Simulation summary

1. clean Ir(111) single-crystal surface, ordered monolayer of the thiol C12H23F3S (R-SH → RS* + ½ H2, R = 12,12,12-trifluorododecyl), molecular coverage 3.93 nm⁻², 1 per periodic cell: optB88-vdW on rev-vdW-DF2 geometries (remark: not checked against measurements; a thicker slab probably binds a little more strongly) energy of reaction per attached molecule starting from the unfunctionalised substrate and the gas (negative if downhill) -3.18 eV
2. clean (-111) surface of monoclinic ZrO$_2$, ordered monolayer of the amine C6H7N (R-NH2 → RNH2*, R = phenyl), molecular coverage 2.25 nm⁻², 1 per periodic cell: rev-vdW-DF2 (remark: not checked against measurements) energy of reaction per attached molecule starting from the unfunctionalised substrate and the gas (negative if downhill) -1.54 eV, energy change per unit area on reaction of the gas with the uncoated surface (negative if energy is released) -3.5 eV/nm²
3. clean Rh(111) single-crystal surface, ordered monolayer of the amine C10H6F17N (R-NH2 → RNH2*, R = 1H,1H,2H,2H-perfluorodecyl), molecular coverage 2.3 nm⁻², 1 per periodic cell: BEEF-vdW on rev-vdW-DF2 geometries (remark: not checked against measurements) energy of reaction per attached molecule starting from the unfunctionalised substrate and the gas (negative if downhill) -1.59 eV, surface work function prior to functionalisation 5.36 eV